Computed values

Compound & Space group & System & Method & Result & measured \\
\hline
C5FeO5 & C2/c & - & rVV10 & lowest optical phonon at the zone centre (negative if imaginary) 33.73 cm⁻¹ & - \\
trigonal Nb$_{3}$MoAl$_{2}$B$_{2}$ & P3m1 & - & GGA-PBEsol & lowest optical phonon at the zone centre (negative if imaginary) 84.64 cm⁻¹ & - \\
rhombohedral GaAsO$_{3}$ & R3m & - & PBEsol0+SOC & lowest optical phonon at the zone centre (negative if imaginary) 220.9 cm⁻¹ & - \\
tetragonal ZnY$_{2}$SnN$_{4}$ & I$\bar{4}$2m & - & GGA-PBEsol & lowest optical phonon at the zone centre (negative if imaginary) 136.0 cm⁻¹ & - \\
tetragonal Pt$_{4}$PdNi$_{5}$ & P4/mmm & - & DFT-LDA & lowest optical phonon at the zone centre (negative if imaginary) 50.28 cm⁻¹ & - \\
MgMoF6 & P-31c & - & CHGNet 0.3.0 (machine-learned potential) & lowest optical phonon at the zone centre (negative if imaginary) 78.24 cm⁻¹ & - \\
FeRh2Ga & P4/mmm & - & GGA-PBEsol & lowest optical phonon at the zone centre (negative if imaginary) 137.4 cm⁻¹ & - \\
Pd4AgGa & Cmmm & - & HSE & lowest optical phonon at the zone centre (negative if imaginary) 81.23 cm⁻¹ & - \\
C20H14N2S6 & P21/c & - & PET-MAD-S 1.6+D3(BJ) (machine-learned potential) & lowest optical phonon at the zone centre (negative if imaginary) 26.90 cm⁻¹ & - \\
tetragonal ZrTiN$_{2}$H$_{2}$ & P4mm & - & MACE-MPA-0 (machine-learned potential) & lowest optical phonon at the zone centre (negative if imaginary) 160.7 cm⁻¹ & - \\
tetragonal IrCo$_{12}$Ga$_{3}$ & P4/mmm & - & SevenNet-0 (machine-learned potential) & lowest optical phonon at the zone centre (negative if imaginary) 60.99 cm⁻¹ & - \\
triclinic C$_{28}$H$_{26}$N$_{4}$S$_{4}$ & P$\bar{1}$ & at 4.5 GPa & r2SCAN+D3(BJ) & lowest optical phonon at the zone centre (negative if imaginary) 51.80 cm⁻¹ & - \\
3C-SiC & - & +2% biaxial strain in the (111) plane & GGA-PBEsol & lowest optical phonon at the zone centre (negative if imaginary) 747.8 cm⁻¹; mean electronic relative permittivity 7.154; long-wavelength refractive index (mean over directions) 2.675; birefringence (extraordinary less ordinary index) -0.036 & unstrained SiC (3C (β), F-43m): refractive index 2.63 (at 671 nm, approximate); unstrained SiC (3C, F-43m): electronic permittivity 6.38 (298 K); unstrained SiC (α (4H or 6H)): size of the birefringence 0.043 (single crystal, at 589 nm) \\
orthorhombic Nb$_{4}$Ga$_{3}$Al & Pmm2 & - & PET-OMat-S (machine-learned potential) & lowest optical phonon at the zone centre (negative if imaginary) 59.01 cm⁻¹ & - \\
hexagonal SrAgSb & P$\bar{6}$m2 & - & GGA-PBEsol & lowest optical phonon at the zone centre (negative if imaginary) 32.42 cm⁻¹ & - \\
cubic USi$_{3}$ & Pm$\bar{3}$m & - & PET-OMat-S (machine-learned potential) & lowest optical phonon at the zone centre (negative if imaginary) 154.9 cm⁻¹ & - \\
UCdO4 & R-3m & - & r²SCAN & lowest optical phonon at the zone centre (negative if imaginary) 94.28 cm⁻¹; mean electronic relative permittivity 6.386; long-wavelength refractive index (mean over directions) 2.527; birefringence (extraordinary less ordinary index) -0.207 & - \\
tetragonal Sr$_{2}$Pd$_{3}$ZnGe$_{4}$ & P$\bar{4}$m2 & - & SevenNet-l3i5 (machine-learned potential) & lowest optical phonon at the zone centre (negative if imaginary) 23.40 cm⁻¹ & - \\
hexagonal LaCuGe & P$\bar{6}$m2 & - & r²SCAN & lowest optical phonon at the zone centre (negative if imaginary) 105.3 cm⁻¹ & - \\
tetragonal Ag$_{2}$Rh$_{5}$ & I4/mmm & - & PET-OMat-S (machine-learned potential) & lowest optical phonon at the zone centre (negative if imaginary) 63.32 cm⁻¹ & - \\
CoAu2Pd & P4/mmm & - & EAM (force field) & lowest optical phonon at the zone centre (negative if imaginary) 70.69 cm⁻¹ & - \\
Al2AgCu4 & R3m & - & SevenNet-0 (machine-learned potential) & lowest optical phonon at the zone centre (negative if imaginary) 40.35 cm⁻¹ & - \\
MgCdZn4S6 & P3m1 & - & GGA-PBEsol & lowest optical phonon at the zone centre (negative if imaginary) 29.52 cm⁻¹; mean electronic relative permittivity 5.726; long-wavelength refractive index (mean over directions) 2.393 & - \\
tetragonal BaHfPb$_{2}$O$_{6}$ & P4mm & - & MACE-MPA-0 (machine-learned potential) & lowest optical phonon at the zone centre (negative if imaginary) -75.02 cm⁻¹ & - \\